Simulation summary

PBEsol ΔSCF on r²SCAN+rVV10 geometries gives an N atom (bonded to 2 C and Hf; one of 4 alike) of intact adsorbed Hf(NMe2)4 on OH/H-terminated AlN(10-10) (one OH on each top-layer Al, one H on each top-layer N) (adsorbed at a surface density of 1.08 × 10¹⁴ per cm²) (remark: not checked against measurements; the surface is metastable, as it has a lower form; at best metastable, as a reacted form is lower) a core-level N 1s binding-energy shift (relative to N bonded to 2 C and Hf in gaseous Hf(NMe2)4) of -1.10 eV.
harmonic transition-state theory on rev-vdW-DF2 gives the elementary step *SiF3I → *SiF2I + *F on tetragonal-phase MoSi2(110) with mixed Mo/Si termination (remark: this method missed its lab check on barriers; only an estimate, as no saddle converged) a log10 of the forward rate constant in s⁻¹ (200 °C) of 8.1, a log10 of the forward rate constant in s⁻¹ (300 °C) of 8.9, a log10 of the forward rate constant in s⁻¹ (400 °C) of 9.5, a log10 of the backward rate constant in s⁻¹ (300 °C, per site at unit coverages) of 0.1 and a log10 of the reaction probability per collision from the gas (300 °C) of -0.7.